Computed values

With RPBE on r2SCAN geometries, we obtain for Ir incorporated on the C sublattice (Ir_C) in hexagonal AlTa2C (space group #194) (remark: not checked against measurements) a solution energy of Ir relative to bulk Ir and diamond of 6.44 eV. Calculations on Au incorporated on the Ti sublattice (Au_Ti) in orthorhombic TiSi2 (space group #63) with optB86b-vdW on r2SCAN geometries (remark: not checked against measurements) yield a defect formation energy of dissolved Au, chemical potentials fixed by bulk Au and bulk Ti of 4.31 eV. Calculations on Sn incorporated on the N sublattice (Sn_N) in cubic TiN (space group #225) (Δμ_i ≤ 0 and vacancy E_f ≥ 0 as the only bounds on the rich limits, no limits from other compounds) with RPBE on r2SCAN geometries (remark: not checked against measurements) yield a Sn impurity formation energy in the Ti-rich limit, referenced to bulk Sn of 8.42 eV and a Sn impurity formation energy in the N-rich limit, referenced to bulk Sn of 10.19 eV. Calculations on Fe on Co's site in CoSi2 (space group Fm-3m) (rich limits set by the pure elements or spontaneous vacancies, ignoring other compounds) with DFT-r2SCAN (remark: not checked against measurements) yield a Fe impurity formation energy in the Co-rich limit, referenced to bulk Fe of 1.04 eV and a Fe impurity formation energy in the Si-rich limit, referenced to bulk Fe of -0.19 eV.